Calculated properties

Task: estimate the vdW-DF2 result for tetragonal Ti2FeCo [P4/mmm].
Answer: net moment 0.20 μB/atom

Task: estimate the PBEsol result for triclinic Co2Cu2Ni [P-1].
Answer: net moment 0.75 μB/atom

Task: estimate the r2SCANh result for FeTeMoO6 [P21212] (remark: not the ground state).
Answer: net moment 0.44 μB/atom

Task: estimate the r2SCAN result for monoclinic Ca2CoNi3 [C2/m] (+1.2% [010] uniaxial strain).
Answer: net moment 0.00 μB/atom

Q: What does MVS give for ZrMnZn3Hg [R3m] (+2.4% uniaxial strain along [0001], other dimensions held)?
A: The net moment is 0.32 μB/atom.

Task: estimate the HSE06 result for tetragonal Co4Pt5Zn [P4/mmm].
Answer: net moment 1.00 μB/atom

Q: What does PBEsol give for cubic WMn4Al [F-43m] (remark: doubtful)?
A: The net moment is 0.20 μB/atom.

Q: What does PBE0 give for GdNbO4 [C2/c] (-1% uniaxial strain along [010])?
A: The net moment is 1.17 μB/atom.

Task: estimate the r2SCAN result for UIr2 [Fd-3m].
Answer: net moment 0.69 μB/atom

Task: estimate the TASK result for tetragonal chromium nitride (CrN) [I4/mmm].
Answer: net moment 0.00 μB/atom

Task: estimate the rVV10 result for orthorhombic ordered V2NbMo0.5W0.5Se8 [Amm2].
Answer: net moment 0.16 μB/atom

Q: What does PBEsol give for rhombohedral VMo5ZrN7 [R3m]?
A: The net moment is 0.02 μB/atom.